r²SCAN+SOC predicts that Sc4Rh7Ge6 [Im-3m] (r2SCAN structure) has a ρ₀ × λ, isotropic constant electron mean free path of 21.4 ×10⁻¹⁶ Ω m². HSE gives Co1 In5 Y1 [P4/mmm, No. 123] (r2SCAN structure) a resistivity–mean free path product for transport along a, constant-λ approximation of 16.2 ×10⁻¹⁶ Ω m², a (ρ₀λ)_c, constant mean free path of 28.3 ×10⁻¹⁶ Ω m² and a ρλ (constant λ, from direction-averaged σ) of 18.9 ×10⁻¹⁶ Ω m². r²SCAN predicts that CoB [Pnma] (r2SCAN structure, axes b < c < a) (remark: it has a gap, or nearly one, in some functional, so may be no metal) has a resistivity–mean free path product for transport along a, constant-λ approximation of 135 ×10⁻¹⁶ Ω m², a ρ₀λ product along b (constant mean free path approximation) of 135 ×10⁻¹⁶ Ω m², a (ρ₀λ)_c, constant mean free path of 138 ×10⁻¹⁶ Ω m² and a ρλ (constant λ, from direction-averaged σ) of 136 ×10⁻¹⁶ Ω m². GGA-PBEsol predicts that TaReSi [Ima2] (r2SCAN structure, axes c < a < b) has a resistivity–mean free path product for transport along a, constant-λ approximation of 38.6 ×10⁻¹⁶ Ω m², a ρ₀λ product along b (constant mean free path approximation) of 40.4 ×10⁻¹⁶ Ω m², a (ρ₀λ)_c, constant mean free path of 58.6 ×10⁻¹⁶ Ω m² and a ρλ (constant λ, from direction-averaged σ) of 44.3 ×10⁻¹⁶ Ω m². r²SCAN+SOC gives L12 Pt3Ga [Pm-3m, No. 221] (r2SCAN structure) (remark: the lattice has imaginary phonons at 295 K in one or more functionals) a ρ₀ × λ, isotropic constant electron mean free path of 13.4 ×10⁻¹⁶ Ω m². LAK gives BaPd2Bi2 [P21/m] (r2SCAN structure, axes b < a < c) (remark: without dispersion, so weakly bound layers or chains may lie too far apart) a ρλ (constant λ, from direction-averaged σ) of 18.9 ×10⁻¹⁶ Ω m². r²SCAN+SOC gives Cu2 Li1 P2 Y1 [P-3m1, No. 164] (r2SCAN structure) a resistivity–mean free path product for transport along a, constant-λ approximation of 94.7 ×10⁻¹⁶ Ω m², a (ρ₀λ)_c, constant mean free path of 83.9 ×10⁻¹⁶ Ω m² and a ρλ (constant λ, from direction-averaged σ) of 90.8 ×10⁻¹⁶ Ω m². r²SCAN+SOC predicts that fluorite-type lanthanum dihydride [Fm-3m, No. 225] (r2SCAN structure) has a ρ₀ × λ, isotropic constant electron mean free path of 17.4 ×10⁻¹⁶ Ω m². r²SCAN+SOC gives fluorite-type PtSn2 (r2SCAN structure) a ρ₀ × λ, isotropic constant electron mean free path of 15.5 ×10⁻¹⁶ Ω m². r²SCAN+SOC gives LuNiB4 [Pbam] (r2SCAN structure, axes c < a < b) a resistivity–mean free path product for transport along a, constant-λ approximation of 19.8 ×10⁻¹⁶ Ω m², a ρ₀λ product along b (constant mean free path approximation) of 33.0 ×10⁻¹⁶ Ω m², a (ρ₀λ)_c, constant mean free path of 10.7 ×10⁻¹⁶ Ω m² and a ρλ (constant λ, from direction-averaged σ) of 17.2 ×10⁻¹⁶ Ω m². HSE predicts that In1 Pt1 [C2/m, No. 12] (r2SCAN structure, axes b < c < a) has a ρλ (constant λ, from direction-averaged σ) of 15.4 ×10⁻¹⁶ Ω m². GGA-PBEsol gives Os3Sn7 [Im-3m] (r2SCAN structure) a ρ₀ × λ, isotropic constant electron mean free path of 23.8 ×10⁻¹⁶ Ω m².